Simulation summary

We ran LAK on r²SCAN geometries on an O atom (bonded to 2 In, 1 Ga and 1 Zn; 3.68 Å from the defect) at an O vacancy (charge +2; the missing O was bonded to 1 Ga and 3 Zn; nearest metals Zn at 2.1 Å, Zn at 2.1 Å, Ga at 2.1 Å, Zn at 2.3 Å and Ga at 3.1 Å) in am-InGaZnO4 (remark: such values missed their lab check; a learned potential made the glass) and found that its nuclear quadrupole coupling constant C_Q of ¹⁷O is -3.08 MHz.
We ran DD-PBE0 on HSE06 geometries on the complex formed by an O-site vacancy and a Ti substitutional on Hf in monoclinic HfO2 (space group P21/c) (charge -2, spin 1, on the O site with 4 Hf at a mean 2.20 Å, about C1 symmetry, nucleus: Ti with 6 O at 2.13 to 2.29 Å, part of the defect and with the most spin) (remark: transition-metal guests' couplings missed their lab check; much of the isotropic part may be the PAW potential's error; the orbital term is left out, and may be large) and found that its ⁴⁷Ti isotropic hyperfine coupling constant is 30.4 MHz.
When gaseous MoEtCl4⁻ (triplet, anion of: tetrachloro(ethyl)molybdenum) is calculated with B2GP-PLYP-D3(BJ)//ωB97X-D3(BJ) (remark: the singlet is spin-contaminated, so the true gap is probably about twice this), the ΔE_elec(singlet − triplet) is 0.37 eV.
When a surface Ti atom (bonded to 6 Si, and to O and C of the adsorbate; 0.1 Å above the adsorbate-free surface's top heavy atom) beside intact adsorbed CO on TiSi2(001) (Strukturbericht C54, clean surface) (adsorption density 0.64 nm⁻²) is calculated with PBEsol ΔSCF on r²SCAN+rVV10 geometries (remark: its lab check passed, but had no case like this; the thin slab distorts; the surface is metastable, as it has a lower form; its calibration, in a metal, may not carry over), the Ti 2p3/2 BE (vs. EF, one-point calibration to experiment) is 454.05 eV.
When the reaction SiCl3N(CH3)2* → SiCl2N(CH3)2* + Cl* on Si-terminated ZrSi2(021) (axes c < a < b) is calculated with RPBE//rev-vdW-DF2 (remark: the reactant is unbound in this method, so this means little), the ETS − EIS, with the adsorbed reactant as initial state is 0.87 eV.
When the complex formed by a N substitutional on O and a N substitutional on O in monoclinic ZrO2 (charge +3, at a 3-fold site of O, C1 symmetry, atom: one of the defect's two N, with 1 N and 3 Zr as neighbours) is calculated with r2SCAN, the largest eigenvalue of the on-site force-constant matrix (all other atoms held fixed) is 94.1 eV/Å², the second-largest eigenvalue of the single-atom Hessian (all other atoms frozen) is 7.08 eV/Å² and the smallest eigenvalue of the on-site force-constant matrix with all other atoms held fixed is 5.30 eV/Å².
We ran r²SCAN ΔSCF on r²SCAN+rVV10 geometries on a C atom (bonded to 2 H and C, and to Al of the surface) of intact adsorbed AlEt3 on F-terminated amorphous Al2O3 (7.2 F nm⁻²) (adsorption density 0.90 nm⁻²) (remark: its lab check passed, but had no case like this; one small patch, and a learned potential made the glass; the surface is metastable, as it has a lower form; partly dissociated, with a bond stretched by over 18%; a bond of the surface opens) and found that its binding energy Eb of the carbon 1s level with respect to the vacuum level of the surface without adsorbates (calibrated to one measured line) is 290.37 eV.
We ran RPBE + defect scattering theory on a Co substitutional on Si in NbSi2 (space group P6222) (remark: not checked against measurements; the functionals differ widely) and found that its orientationally averaged specific residual resistivity (dilute limit) is 71.8 μΩ cm per at.%.
When the decomposition step of surface-bound cyclic CH(O)CHCHCHCH to cyclic CCH(O)CHCHCH plus adsorbed H on Rh(211) is calculated with RPBE//rev-vdW-DF2, the ETS − EIS, with the adsorbed reactant as initial state is 1.26 eV.
We ran r2SCAN on a single interstitial Na atom in a-Ga2O3 (charge state +1, averaged over the lowest-energy site in each cell) (remark: a learned potential made the glass) and found that its net Bader charge of Na is 0.89 e and its net magnetic moment (spin) is 0 μB.
When the NbCl3 + Cl channel of gas-phase NbCl4 dissociation is calculated with r²SCAN-D4//ωB97X-D3(BJ) (remark: not checked against measurements), the D_0 is 4.25 eV.
We ran r²SCAN+rVV10//rev-vdW-DF2 on the splitting of an adsorbed N2 molecule into 2 N adatoms on W(110) (remark: not checked against measurements) and found that its ΔrE for separately adsorbed species is -2.31 eV.